Computed values

1. a-InGaZnO (In:Ga:Zn = 1:3:2), Zn atom (neighbours O at 2.00, 2.00, 2.04, 2.13 and 2.31 Å; nearest metal Ga at 2.92 Å), defect-free, quenched sample 1: r2SCAN ΔSCF (remark: not checked against measurements; a learned potential made the glass) Zn 2p core-level binding energy shift relative to the Zn average in the defect-free film 0.01 eV
2. low-density a-InGaZnO₄ model with ρ = 5.24 g·cm⁻³, Zn atom (neighbours O at 1.96, 1.97, 2.15 and 2.44 Å; H at 1.68 Å; nearest metal Zn at 2.50 Å; 1.68 Å from the defect) at interstitial H (charge -1; as H on metal; nearest metals Zn at 1.7 Å, Zn at 1.8 Å, Zn at 2.9 Å, In at 3.0 Å and Ga at 3.6 Å): r2SCAN ΔSCF (remark: not checked against measurements; a learned potential made the glass; usually not the lowest form at this charge; includes a lasting rearrangement of the glass; without the cell's charged background, about 0.2 eV higher per unit of positive charge) Zn 2p core-level binding energy shift relative to the Zn average in the defect-free film 0.13 eV
3. a-InGaZnO (In:Ga:Zn = 2:1:1), Zn atom (neighbours O at 1.89, 1.95, 1.97 and 2.02 Å; nearest metal In at 2.99 Å), defect-free, quenched sample 5: LAK ΔSCF on r2SCAN geometries (remark: not checked against measurements; a learned potential made the glass) Zn 2p core-level binding energy shift relative to the Zn average in the defect-free film 0.15 eV
4. amorphous In-Zn oxide (In:Zn = 1:1), Zn atom (neighbours O at 1.91, 1.96, 1.97 and 2.04 Å; nearest metal In at 2.91 Å; 3.96 Å from the defect) at interstitial H (charge +1; as a hydroxyl; nearest metals In at 2.3 Å, Zn at 2.5 Å, In at 2.6 Å, In at 2.6 Å and In at 2.9 Å): LAK ΔSCF on r2SCAN geometries (remark: not checked against measurements; a learned potential made the glass; without the cell's charged background, about 0.2 eV higher per unit of positive charge) Zn 2p core-level binding energy shift relative to the Zn average in the defect-free film 0.07 eV
5. a-InGaZnO (In:Ga:Zn = 2:1:2), Zn atom (with a share of the trapped electrons; neighbours O at 1.94, 1.98 and 2.21 Å; nearest metal In at 2.71 Å; 4.77 Å from the defect) at interstitial H (charge -1; as a hydroxyl; nearest metals In at 2.6 Å, Zn at 2.7 Å, In at 2.7 Å, In at 2.7 Å and In at 2.8 Å): HSE06 ΔSCF on r2SCAN geometries (remark: not checked against measurements; a learned potential made the glass; it may ionize in a larger cell; metals trap two of the electrons, and in HSE06 such forms are almost never as stable as charge +1; includes a lasting rearrangement of the glass; without the cell's charged background, about 0.2 eV higher per unit of positive charge) Zn 2p core-level binding energy shift relative to the Zn average in the defect-free film -0.47 eV
6. a-InGaZnO (In:Ga:Zn = 1:1:2), Zn atom (with a share of the trapped electrons; neighbours O at 1.94, 1.96 and 2.16 Å; nearest metal Zn at 2.53 Å; 2.77 Å from the defect) at interstitial H (charge -1; as a hydroxyl; nearest metals Ga at 2.5 Å, Zn at 2.8 Å, In at 2.9 Å, Ga at 3.0 Å and Zn at 3.3 Å): r2SCAN ΔSCF (remark: not checked against measurements; a learned potential made the glass; metals trap two of the electrons, and in HSE06 such forms are almost never as stable as charge +1; includes a lasting rearrangement of the glass; without the cell's charged background, about 0.2 eV higher per unit of positive charge) Zn 2p core-level binding energy shift relative to the Zn average in the defect-free film 0.23 eV
7. amorphous Ga-Zn oxide (Ga:Zn = 1:2), Zn atom (neighbours O at 1.94, 1.97, 2.03 and 2.15 Å; nearest metal Zn at 2.72 Å; 3.2 Å from the defect) at an O vacancy (charge +2; the missing O was bonded to 4 Zn; nearest metals Zn at 2.2 Å, Zn at 2.6 Å, Zn at 3.0 Å, Ga at 3.1 Å and Zn at 3.2 Å): HSE06 ΔSCF on r2SCAN geometries (remark: not checked against measurements; a learned potential made the glass; without the cell's charged background, about 0.2 eV higher per unit of positive charge) Zn 2p core-level binding energy shift relative to the Zn average in the defect-free film 0.19 eV
8. a-InGaZnO (In:Ga:Zn = 3:1:2), Zn atom (neighbours O at 1.93, 1.93, 2.05 and 2.15 Å; nearest metal In at 3.10 Å), defect-free, quenched sample 3: LAK ΔSCF on r2SCAN geometries (remark: not checked against measurements; a learned potential made the glass) Zn 2p core-level binding energy shift relative to the Zn average in the defect-free film 0.15 eV
9. amorphous gallium zinc oxide with an atomic Ga:Zn ratio of 1:5, Zn atom (with a share of the trapped electrons; neighbours O at 1.95 and 1.99 Å; nearest metal Zn at 2.39 Å; 1.36 Å from the defect) at an O vacancy (charge 0; the missing O was bonded to 4 Zn; nearest metals Zn at 1.4 Å, Zn at 1.9 Å, Zn at 1.9 Å, Ga at 3.3 Å and Zn at 3.5 Å): r2SCAN ΔSCF (remark: not checked against measurements; a learned potential made the glass) Zn 2p core-level binding energy shift relative to the Zn average in the defect-free film 0.68 eV
10. zincite (ZnO), (V_Zn + Hᵢ) complex, charge -1, atom: Zn with 4 O at 1.90 to 2.04 Å, 3.1 Å from the defect: HSE06 ΔSCF on r2SCAN geometries (remark: such values missed their lab check, which had only other elements) Zn 2p BE shift vs. pristine crystal -0.70 eV
11. a-SiO₂ on a-InGaZnO₄, Zn atom (bonded to 4 O at 1.94 to 2.05 Å; 0.1 Å into the amorphous InGaZnO4 from the interface) in a stack: PBEsol ΔSCF on HSE06 geometries (remark: atoms' shifts narrowly missed their lab check; one small model of the interface) Zn 2p CLS vs. mean BE inside a-InGaZnO₄ 0.30 eV, Zn 2p binding energy shift without final-state screening, measured from the average line inside the amorphous InGaZnO₄ 0.08 eV, final-state contribution to the Zn 2p core-level shift relative to the mean line inside the amorphous InGaZnO₄ 0.22 eV
12. a-InGaZnO (In:Ga:Zn = 4:2:3), Zn atom (with a share of the trapped electrons; neighbours O at 1.96, 1.96 and 2.05 Å; nearest metal In at 2.74 Å; 2.91 Å from the defect) at interstitial H (charge -1; as a hydroxyl; nearest metals Zn at 2.3 Å, Ga at 2.5 Å, Zn at 2.6 Å, In at 2.8 Å and Zn at 2.9 Å): HSE06 ΔSCF on r2SCAN geometries (remark: not checked against measurements; a learned potential made the glass; it may ionize in a larger cell; metals trap two of the electrons, and in HSE06 such forms are almost never as stable as charge +1; includes a lasting rearrangement of the glass; without the cell's charged background, about 0.2 eV higher per unit of positive charge) Zn 2p core-level binding energy shift relative to the Zn average in the defect-free film -0.49 eV
13. amorphous In-Zn oxide (In:Zn = 1:2), Zn atom (neighbours O at 1.91, 1.92 and 1.96 Å; H at 1.78 Å; nearest metal In at 2.97 Å; 1.78 Å from the defect) at an O vacancy holding two H (charge 0; as two H on metals; the missing O was bonded to 2 In and 2 Zn; nearest metals Zn at 1.9 Å, In at 2.1 Å, In at 2.2 Å, Zn at 3.0 Å and Zn at 3.3 Å): HSE06 ΔSCF on r2SCAN geometries (remark: not checked against measurements; a learned potential made the glass) Zn 2p core-level binding energy shift relative to the Zn average in the defect-free film 0.31 eV